DFT-HSE06 run on indium-doped HfO₂ in the polar Pca2_1 phase, In on 6.25% of cation sites with compensating V_O on 1.56% of O sites, fully relaxed, single Hf₃₀In₂O₆₃ SQS (remark: not checked against measurements) finished: theoretical band gap (counting any defect levels) = 5.13 eV
DFT-r2SCAN run on wurtzite GaN with Sr on 4.17% of the cation sites and Zr on 4.17% of the cation sites, stress-free, one quasi-random Ga44Sr2Zr2N48 cell (remark: not checked against measurements) finished: static k value perpendicular to the c-axis at fixed strain = 10.27, c-axis static dielectric constant, strain-clamped = 11.82
ωB97M-V/SMD//B3LYP-D4 run on first transition state in the aqueous cleavage of the Ge-O bond of GeH2(SiH3)-OH (a cluster model of SiGe) by H2O2 (keeping its O-O bond), 3 further explicit waters, etchant at 1 mol/L, associative path; at this point: Ge-O forms and 2 H transfers finished: WBI of the Ge–O bond to the leaving group = 0.49, IAO charge on the central Ge atom = 0.63 e, net atomic charge of the leaving O from IAO population analysis = -0.90 e, WBI(Ge–O, forming) = 0.33
transition-state theory on rev-vdW-DF2//r2SCAN+rVV10 run on clean (0001) surface of ruthenium, reaction [C2F3O2]* + HfCp(NMe2)3 → NMe2* + [C2F3O2]Hf(C5H5)(NMe2)2* (HfCp(NMe2)3 = (cyclopentadienyl)tris(dimethylamido)hafnium) at a full inhibitor layer of CF3COOH (bound by CF3COOH → C2O2F3* + ½ H2; 6.3 per nm²), 1.57 nm² supercell, gas pressure 10 Pa (remark: not checked against measurements; a surface atom is drawn up, over an unknown barrier; from a constrained structure, not a true saddle; its electronic state is in doubt; the adsorbed precursor is ionized, so this holds only at about one per cell; with estimated vibrations) finished: log10 k_fwd (k_fwd in s⁻¹, adsorbed reactant) at 250 °C = -74.3
r2SCAN on HSE06 geometries run on beta-Si3N4 [P63/m], P on Si's site next to a vacancy of N, charge -3, spin 1/2, on the N site with 3 Si at a mean 1.74 Å, about Cs symmetry, nucleus: N with 2 Si at 1.62 to 1.63 Å, 2.75 Å from the atom with the most spin (remark: its atoms moved far from the named sites) finished: ¹⁴N nuclear quadrupole coupling constant = -1.26 MHz, spin density integrated over the atom's Voronoi cell = 0.127 electrons
DFT-HSE06 run on low quartz (SiO₂), sodium at an interstitial site, charge 0, spin 1/2, about C1 symmetry, nucleus: Si with 4 O at 1.69 to 1.76 Å, with the most spin (remark: this charge is never the stable one; the isotropic part lacks core polarization) finished: ²⁹Si HFC A_xx (principal value of smallest magnitude) = -1102 MHz, middle principal silicon-29 HFC value by magnitude = -1112 MHz, ²⁹Si HF tensor principal value A_ii (largest in magnitude) = -1235 MHz
rev-vdW-DF2 run on BCl₃ adsorbate on a clean NiSi(010) substrate, space group Pnma (No. 62, standard setting), b shortest, coverage 0.89 per nm², reacted: split into BCl2 (on Ni and Si) and Cl (on Si), 1 B-Cl bond opened (remark: not checked against measurements; the thin slab distorts; the surface is metastable, as it has a lower form; other products may be lower) finished: reactive adsorption energy relative to the gas-phase molecule (negative = exothermic) = -1.77 eV
r2SCAN+rVV10 run on MFM capacitor at 0 V (ferroelectric: Pca21 Hf₀.₅Zr₀.₅O₂ (111), both electrodes: Pt (111)), t_FE = 6 cation layers, ordered cations, fcc-Pt strained to the FE lattice, abrupt monodomain model, P vs. cubic fluorite, layer 1 at the interface P points away from (remark: not checked against measurements; an electrode reconstructed) finished: average cation Bader charge in cation layer 1 = 2.62 e, average cation Bader charge in cation layer 2 = 2.67 e, average cation Bader charge in cation layer 3 = 2.67 e, average cation Bader charge in cation layer 4 = 2.67 e, average cation Bader charge in cation layer 5 = 2.67 e, average cation Bader charge in cation layer 6 = 2.58 e
HSE06 on r2SCAN geometries run on Si3Ge (P-4m2) with Ga on 4.17% of the Si sites (1.5×10²¹ cm⁻³), ordered alloy, periodic array of neutral dopants, site beside 2 Si and 2 Ge, at the undoped r2SCAN lattice, site symmetry mm2, no spin-orbit coupling (remark: not checked against measurements) finished: theoretical E_g (undoped host) = 0.905 eV
rev-vdW-DF2//r2SCAN+rVV10 run on otherwise hydrogen-terminated 4H-SiC(0001) surface with steps one bilayer high, reaction SiH2Cl* + H* → SiH2* + HCl(g) (elimination from an adsorbed fragment; the group's Cl leaves with the other site's H, and its Si atom bonds to that site) at two neighbouring atoms of a step's edge (C-SiH2Cl and C-H), surface cell area 2.62 nm² (remark: not checked against measurements; the reference surface relaxed to a lower form) finished: reaction energy including product desorption = 3.10 eV, reaction energy ΔE before by-product desorption, products adsorbed = 2.88 eV, E_des (product) = 0.22 eV
rev-vdW-DF2 run on substitutional Ge at the Rh site 2.3 Å below the Al/Rh-terminated RhAl(110) surface (remark: metastable, as a structure with a displaced host atom lies lower) finished: perpendicular height of germanium measured from the outermost atoms of the clean surface = -1.83 Å, Ge offset from the lattice site = 0.42 Å, shortest Ge–Rh distance = 2.61 Å, shortest Ge–Al distance = 2.67 Å, AIM atomic charge q_Ge = -0.49 e, maximum atomic displacement d_max in the host = 0.43 Å
DFT-r2SCAN run on a-InGaZnO₄ cooled at a rate of 3 × 10¹² K/s, O atom (bonded to 1 In, 1 Ga and 2 Zn at 1.97 to 2.14 Å), pristine structure from quench run 1 (remark: such values missed their lab check; a learned potential made the glass) finished: C_Q (e²qQ/h) of ¹⁷O = -1.14 MHz, asymmetry parameter of the nuclear quadrupole interaction = 0.78
DFT (LDA) run on tetragonal P42/nmc ZrO₂ co-doped with Al on 3.12% of cation sites and F on 1.56% of anion sites, fully relaxed, single Zr₃₁AlO₆₃F SQS (remark: not checked against measurements) finished: shortest lattice parameter of the pseudocubic cell = 5.029 Å, second-longest pseudocubic lattice parameter = 5.029 Å, largest of the three pseudocubic cell lengths = 5.103 Å
DFT-r2SCAN run on sapphire (Al₂O₃), selenium on the oxygen site, spin-polarized, total moment 0 μB at charge state +6 and 1 μB at charge state +5 (remark: it has rearranged away from the named sites; an unsure charge correction; one charge would lose its carrier to a band; such values missed their lab check) finished: spectral width of the emission at T = 0 K (e⁻ capture, initial q = +6) = 0.72 eV
HSE06 ΔSCF on r2SCAN geometries run on amorphous mixed oxide of indium, gallium and zinc in the atomic proportions 1:3:2, metal with a share of the trapped electrons at interstitial H (charge -1; with two electrons trapped on metals) (remark: not checked against measurements; a learned potential made the glass; some sites include a lasting rearrangement of the glass; most sites are probably less stable than at charge +1) finished: 1-standard-deviation spread of the Ga 2p XPS chemical shift over the 15 sites at which that atom is gallium = 0.30 eV, 1-standard-deviation spread of the Zn 2p XPS chemical shift over the 4 sites at which that atom is zinc = 0.28 eV
rev-vdW-DF2 run on Ta(NH₂)F adsorbed on (101̄1)-oriented ε-TaN terminated by nitrogen atoms finished: minimum adsorbate–surface Ta–N distance = 1.98 Å, shortest bond between an Ta atom of the adsorbate and an Ta atom of the surface = 2.81 Å, minimum adsorbate–surface N–Ta distance = 2.17 Å, length of the Ta–F bond in the adsorbed state = 1.90 Å, length of the Ta–N bond in the adsorbed state = 2.16 Å, maximum N–H bond distance in the adsorbate = 1.03 Å